Q: What does PBE0-D3(BJ)//ωB97X-D3(BJ) give for dissociative electron ionisation of an isolated ClF3 molecule into ClF2⁺, atomic fluorine and 2 outgoing electrons (remark: not checked against measurements)?
A: The thermodynamic threshold energy at 0 K is 12.79 eV.

Q: What does DD-RSH-CAM give for Ir on Si's site in alpha-Si3N4 in P31c (on the 6c site with 4 N neighbours at a mean 1.74 Å)?
A: The Ir–N nearest-neighbour bond length for charge -1 is 1.87 Å, the Ir off-site displacement, q = -1 is 0.41 Å, the Ir–N nearest-neighbour bond length for charge -2 is 2.00 Å, the Ir off-site displacement, q = -2 is 0.45 Å, the Ir–N nearest-neighbour bond length for charge -3 is 2.00 Å and the Ir off-site displacement, q = -3 is 0.60 Å.

Q: What does HSE06-D3(BJ)//r2SCAN+rVV10 give for the etch step CH3F(g) → CH3 (on 1 N) + F (on 1 Al) (CH3F breaking its C-F bond) on bare AlN(10-10) slab (simulation box with 0.93 nm² in-plane area) (remark: not checked against measurements)?
A: The pre-reaction adsorption energy (negative = favorable) is -0.89 eV and the E_rxn (product minus isolated reactants) is -3.74 eV.

Task: estimate the r²SCAN result for a Zn atom (bonded to 5 O; to 4 O without the defect; 3.49 Å from the defect) at interstitial H (charge +1; as a hydroxyl; nearest metals Zn at 2.5 Å, Zn at 2.5 Å, In at 2.6 Å, Zn at 2.7 Å and Ga at 3.1 Å) in InGaZnO4 in the amorphous phase (remark: not checked against measurements; a learned potential made the glass; includes a lasting rearrangement of the glass; without the cell's charged background, about 0.2 eV higher per unit of positive charge; with the core hole its sign may differ).
Answer: initial-state ΔBE(Zn 1s) vs. the Zn mean in the defect-free film -0.27 eV and change in the atom's initial-state Zn 1s binding energy on introducing the defect 0.11 eV

Task: estimate the transition-state theory on r2SCAN+rVV10 result for the reaction MoO2Cl2 → MoOCl2(H)* + O* (in which the surface's Si-Si bond parts, with what it took from the surface in brackets) on Si(100)-(2×1):OH,H (one pair per dimer, OH confined to one side of the dimer row) (1.18 nm² surface unit cell, gas-phase pressure of 10 Pa) (remark: this method missed its lab check on sticking probabilities; other bonds change too; with estimated vibrations).
Answer: log10 of the site-normalised net rate (s⁻¹) at 150 °C, parallel reactions not considered -4.4, log10 of the site-normalised net rate (s⁻¹) at 250 °C, parallel reactions not considered -3.8, log10 of the site-normalised net rate (s⁻¹) at 350 °C, parallel reactions not considered -3.4 and log10 of the site-normalised net rate (s⁻¹) at 450 °C, parallel reactions not considered -3.0

Task: estimate the HSE06 on r2SCAN geometries result for an In atom (bonded to 6 O; 2.88 Å from the defect) at interstitial H (charge +1; as a hydroxyl; nearest metals Zn at 2.3 Å, Zn at 2.5 Å, In at 2.6 Å, Zn at 2.9 Å and In at 2.9 Å) in amorphous ternary oxide containing indium and zinc in a mole ratio of 1 to 1 (remark: such values missed their lab check, which had only other elements; a learned potential made the glass).
Answer: ¹¹⁵In C_Q -210 MHz

Q: What does r2SCAN+rVV10 give for a Pca2_1 ZrO2 (101) slab in vacuum (12 cation layers) (spontaneous polarization along c, (1×2) supercell, 1 O²⁻/74 Å² shifted from the − face to the + face) (remark: not checked against measurements)?
A: The mean cation–O bond length for 2-coordinate O on the negatively polarized surface is 2.03 Å, the average Bader charge of 2-fold cation-coordinated oxygen at the negatively polarized surface is -1.28 e, the mean cation–O bond length for 3-coordinate O on the negatively polarized surface is 2.14 Å and the average Bader charge of 3-fold cation-coordinated oxygen at the negatively polarized surface is -1.32 e.

Q: What does r2SCAN+rVV10//rev-vdW-DF2 give for the reaction RuOF* → RuF* + O* on Ru(0001) (remark: the same calculation in rev-vdW-DF2 missed its lab check)?
A: The transition-state energy relative to the adsorbed reactant is 0.28 eV.